DFT results

We ran RPBE//r²SCAN+rVV10 on the etch step (*O)2SiF2 + H(g) → (*O)SiF2• + *OH (H• breaking the Si-O back bond, from the O side) on a-SiO$_{2}$ with F at an areal density of 4.1 × 10¹⁴ cm⁻² (reactant geometry around one Si of the site: r(Si-F) = 1.56, 1.58 Å, r(Si-O) = 1.60, 1.61 Å, the 1.61 Å bond dissociates, in-plane cell area 1.45 nm²) (remark: not checked against measurements; one patch of a glass that a learned potential made; one site of one small amorphous model; other bonds change too; the surface is metastable, as it has a lower form) and found that its ΔE (separated reactants → product) is 0.46 eV.
We ran rev-vdW-DF2 on the reaction CH3CCH3* → CH3CCH2* + H* on Al-terminated NiAl(100) (remark: not checked against measurements) and found that its Δ$_{r}$E for separately adsorbed species is -0.29 eV.
We ran rev-vdW-DF2 on CH$_{3}$CH$_{2}$I* → C$_{2}$H$_{5}$* + I* on Mo(110) precovered with 10.7 CO/nm² (surface cell area 1.12 nm²) (remark: not checked against measurements) and found that its Δ$_{r}$E for separately adsorbed species is -0.96 eV.
When CH$_{3}$OH(ads) → CH$_{2}$OH(ads) + H(ads) on Al-terminated D023-ZrAl$_{3}$(110) is calculated with optB88-vdW//rev-vdW-DF2 (remark: not checked against measurements), the Δ$_{r}$E for separately adsorbed species is -0.13 eV.
We ran optB88-vdW//rev-vdW-DF2 on Ni(CH$_{2}$CHCH$_{2}$)$_{2}$* dissociation to Ni(CH$_{2}$CHCH$_{2}$)(CH$_{2}$CHCH)* and H* on NiSi(010) with mixed Ni/Si termination (indexed with b < a < c) (remark: this method puts whole depositions too far uphill) and found that its Δ$_{r}$E for separately adsorbed species is -0.11 eV.
When the decomposition of chemisorbed or physisorbed RuH$_{2}$(PF$_{3}$)$_{3}$ to surface-bound RuH(PF$_{3}$)$_{3}$ and H on Al/Ru-terminated RuAl(110) is calculated with RPBE//rev-vdW-DF2 (remark: this method puts whole depositions too far uphill), the Δ$_{r}$E for separately adsorbed species is -0.24 eV.
When the etch step (*N)2Si(OH)2 + H2O(g) → (*N)Si(OH)3 + *NH (H2O breaking the Si-N back bond; once the site has reacted with 1 H2O; the site also has a dative bond to *NH2) on β-Si3N4(0001) with 6.0 OH and 6.0 NH per nm² (1.50 nm² cell) is calculated with r²SCAN+rVV10 (remark: not checked against measurements; other bonds change too; the surface is metastable, as it has a lower form), the E(product) − E(separated reactants) at the best site found is -1.94 eV.
We ran r²SCAN+rVV10//rev-vdW-DF2 on the reaction HfH(cyclo[CCHCHCHCH])CpCl* → HfH(cyclo[CCHCHCHCH])(Cp)* + Cl* on Hf/N-terminated HfN(100) (remark: this method puts whole depositions too far uphill) and found that its Δ$_{r}$E for separately adsorbed species is 0.00 eV.
We ran r²SCAN+rVV10//rev-vdW-DF2 on the surface reaction TiI₄(ads) + SiCl₃(ads) → TiI₃(ads) + SiCl₃I(ads) on Si/Ti-terminated Ti₅Si₃(0001) (remark: this method puts whole depositions too far uphill; run without spin, with rev-vdW-DF2's change with spin added; the program warned about an electronic state) and found that its Δ$_{r}$E for separately adsorbed species is 0.36 eV.
We ran RPBE//r²SCAN+rVV10 on the reaction SbCl3(g) → SbCl2* + Cl* (dissociative adsorption; SbCl2 goes to the Si rest atom and Cl to the Si adatom) at an adatom and the nearest rest atom (bare Si and bare Si) on clean Si(111) 2×2 surface with Si adatoms (1.54 nm² surface cell) (remark: not checked against measurements; other bonds change too) and found that its reaction energy ΔE, separated reactants → product is -1.09 eV.
We ran RPBE//rev-vdW-DF2 on the decomposition of chemisorbed or physisorbed SiCl$_{2}$F$_{2}$ to surface-bound SiCl$_{2}$F and F on Co/Si-terminated CoSi$_{2}$(110) (remark: not checked against measurements) and found that its Δ$_{r}$E for separately adsorbed species is -0.17 eV.
When SiH$_{2}$F(ads) → SiH$_{2}$(ads) + F(ads) on the Pt(111) surface is calculated with rev-vdW-DF2 (remark: not checked against measurements), the Δ$_{r}$E for separately adsorbed species is 1.37 eV.
When the CH$_{2}$CH(CH$_{2}$)O + O → CH$_{2}$CH(CH)O + OH reaction with all species adsorbed on Rh(100) is calculated with RPBE//rev-vdW-DF2 (remark: not checked against measurements), the Δ$_{r}$E for separately adsorbed species is 0.03 eV.
We ran RPBE//rev-vdW-DF2 on the reaction Ru(CH2CHCHCH2)(PhEt)* + O* → Ru(PhEt)* + CH2CHCHCH2O* on Ru(10-11) (PhEt: ethylbenzene) (remark: this method puts whole depositions too far uphill; an adsorbate's ring lies on the surface, and has nearly left its metal) and found that its Δ$_{r}$E for separately adsorbed species is 0.19 eV.
We ran r²SCAN+rVV10 on the reaction Si-Si + CH3OH → Si-OCH3 + H-Si of one molecule with one Si-Si bond in a-Si:H (10% H, H$_{12}$Si$_{108}$ cell) (at one 2.45 Å bond picked for a low transition state, with the attacked Si bonded to 1 H and 3 Si, and the leaving Si to 4 Si at angles of 109°, 119° and 122° to the bond) (remark: this method missed its lab check on reaction energies; a learned potential made the glass; some cells of the glass have a lower form; includes a settling of the glass itself) and found that its net reaction energy E$_{rxn}$ (reference: molecule in vacuum and empty glass matrix, negative values favorable) is -2.04 eV.
When the reaction Al(hfac)(CH3)2* → Al(hfac)(CH3)* + CH3* on Al/Cu-terminated θ-CuAl2(101) (hfac: hexafluoroacetylacetonate) is calculated with r²SCAN+rVV10//rev-vdW-DF2 (remark: this method puts whole depositions too far uphill), the Δ$_{r}$E for separately adsorbed species is -0.44 eV.
When SiCl$_{4}$(ads) → SiCl$_{3}$(ads) + Cl(ads) on the Ni(111) surface is calculated with r²SCAN+rVV10//rev-vdW-DF2 (remark: not checked against measurements), the Δ$_{r}$E for separately adsorbed species is -1.86 eV.
We ran optB88-vdW//rev-vdW-DF2 on the reaction Si2H6* → 2 SiH3* on Si-terminated tetragonal MoSi2(112) precovered with 19.4 Mo per nm² (1.24 nm² cell) (remark: not checked against measurements; the surface itself rearranges; the layer rearranges into a lower form than its reference; an adsorbed state may be short-lived; it may split as it lands) and found that its Δ$_{r}$E for separately adsorbed species is -1.37 eV.
When the ligand transfer F* + B(NMe2)3 → NMe2* + BF(NMe2)2, which hands NMe2 to a top Zn atom (originally bonded to 4 F and 1 O) on F-terminated wurtzite ZnO(10$\bar{1}$0) with 11.9 F/nm² (1.34 nm² surface cell) is calculated with HSE06-D3(BJ)//r²SCAN+rVV10 (remark: not checked against measurements; other bonds change too; the surface is metastable, as it has a lower form), the ΔE from separated reactants to adsorbed products, prior to desorption is -0.91 eV.
We ran RPBE//rev-vdW-DF2 on the reaction Hf(CH3O)(MeCp)2(CH3)* → Hf(CH3O)(MeCp)2* + CH3* on Si-terminated HfSi(210) (axes b < c < a) (remark: this method puts whole depositions too far uphill) and found that its Δ$_{r}$E for separately adsorbed species is -0.06 eV.
When the reaction Si-O + NH3 → Si-NH2 + H-O of one molecule with one Si-O bond in borosilicate glass with an atomic ratio B:Si = 4:15 (modeled as Si$_{30}$B$_{8}$O$_{72}$) (one 1.62 Å bond chosen for a low-energy saddle point, first coordination shell 4 O around the attacked Si and 1 B + 1 Si around the leaving O, whose bond angle is 126°) is calculated with PBE0-D3(BJ) on r²SCAN+rVV10 geometries (remark: the same calculation in r2SCAN+rVV10 missed its lab check on reaction energies; the glass is a bond-switching model; other bonds change too), the net reaction energy E$_{rxn}$ (reference: molecule in vacuum and empty glass matrix, negative values favorable) is 0.33 eV.
When SiH$_{2}$Cl$_{2}$(ads) → SiH$_{2}$Cl(ads) + Cl(ads) on Mo$_{3}$Si(110) (Si termination, Si precoverage 8.9 nm⁻²) (surface cell area 1.35 nm²) is calculated with optB88-vdW//rev-vdW-DF2 (remark: not checked against measurements), the Δ$_{r}$E for separately adsorbed species is -0.71 eV.
When NH$_{3}$* → NH$_{2}$* + H* on Ir(111) already carrying 7.8 × 10¹⁴ Cl adatoms/cm² (surface cell area 1.03 nm²) is calculated with optB88-vdW//rev-vdW-DF2 (remark: not checked against measurements; the layer rearranges into a higher form than its reference, and a lower one may exist; the search may have missed a lower arrangement of the layer), the Δ$_{r}$E for separately adsorbed species is 1.45 eV.
We ran optB88-vdW//rev-vdW-DF2 on the CH$_{3}$NC(CH$_{3}$)O + O → CH$_{3}$C(O)NCH$_{2}$ + OH reaction with all species adsorbed on Cu(111) (remark: not checked against measurements) and found that its Δ$_{r}$E for separately adsorbed species is 0.25 eV.
We ran optB88-vdW//rev-vdW-DF2 on the dissociation SiH$_{4}$* → SiH$_{3}$* + H* on the mixed Ru/Si-terminated RuSi(110) surface (CsCl structure) precovered with 3.1 PF$_{3}$ per nm² (surface cell area 0.97 nm²) (remark: not checked against measurements) and found that its Δ$_{r}$E for separately adsorbed species is -0.18 eV.
We ran optB88-vdW//rev-vdW-DF2 on Al(CH$_{3}$)$_{3}$F(a) + WOF$_{3}$(a) → Al(CH$_{3}$)$_{2}$F(a) + WO(CH$_{3}$)F$_{3}$(a) on a W(110) surface (remark: this method puts whole depositions too far uphill; a pose with a barely broken bond is lower; a bond is so stretched that an adsorbate may be little more than its pieces) and found that its Δ$_{r}$E for separately adsorbed species is -0.13 eV.
We ran rev-vdW-DF2 on r²SCAN+rVV10 geometries on the reaction Ta-N + NH3 → Ta-NH2 + H-N of one molecule with one Ta-N bond in amorphous Ta3N5 (at one 2.06 Å bond picked as typical, with the attacked Ta bonded to 5 N, and the leaving N to 4 Ta at angles of 100°, 112° and 134° to the bond) (remark: the same calculation in r2SCAN+rVV10 missed its lab check on reaction energies; a learned potential made the glass; other bonds change too; the search is unsure in glasses with a metal; the attacked bond doesn't fully break) and found that its net reaction energy E$_{rxn}$ (reference: molecule in vacuum and empty glass matrix, negative values favorable) is 1.55 eV.
We ran r²SCAN+rVV10 on the ligand transfer Cl* + Hacnac → acnac* + HCl (acnac = 4-iminopent-2-en-2-olate), which hands acnac to a top Cu atom (originally bonded to 3 Cl) on (110)-oriented CuCl surface (1.60 nm² surface cell) (remark: not checked against measurements; the product has a lower form; the whole slab distorted, so it may not be the real surface) and found that its energy change of reaction, separated reactants to products after desorption is 1.38 eV.
We ran r²SCAN on r²SCAN+rVV10 geometries on the reaction Sn-O + H2 → Sn-H + H-O of one molecule with one Sn-O bond in amorphous SnO2 (lowest found in a search over such bonds) (remark: the same calculation in r2SCAN+rVV10 missed its lab check on reaction energies; a learned potential made the glass; the search is unsure in glasses with a metal; reducing the cations instead may be far more favourable; the attacked bond doesn't fully break) and found that its net reaction energy E$_{rxn}$ (reference: molecule in vacuum and empty glass matrix, negative values favorable) is -0.61 eV.
We ran r²SCAN+rVV10 on the reaction La-O + NH3 → La-NH2 + H-O of one molecule with one La-O bond in La$_{2}$Hf$_{2}$O$_{7}$ (amorphous) (a single bond of length 2.43 Å selected for low TS energy, target La bound to 5 O, departing O bound to 1 Hf plus 2 La at 118° and 129° from the bond) (remark: this method missed its lab check on reaction energies; a learned potential made the glass; other bonds change too; the search is unsure in glasses with a metal; the attacked bond doesn't fully break) and found that its net reaction energy E$_{rxn}$ (reference: molecule in vacuum and empty glass matrix, negative values favorable) is 0.00 eV.
When the reaction H2O(g) → OH* + H* (dissociative adsorption; OH goes to the In adatom and H to the N rest atom) at an adatom and the nearest rest atom (bare In and bare N) on clean InN(000$\bar{1}$) surface with indium adatoms in a (2×2) arrangement (1.30 nm² surface cell) is calculated with rev-vdW-DF2//r²SCAN+rVV10 (remark: not checked against measurements), the reaction energy ΔE, separated reactants → product is -2.41 eV.
We ran rev-vdW-DF2 on the elementary step SiF$_{2}$I* + * → SiF$_{2}$* + I* on Mo$_{5}$Si$_{3}$(110) with Si termination (remark: not checked against measurements) and found that its Δ$_{r}$E for separately adsorbed species is -1.02 eV.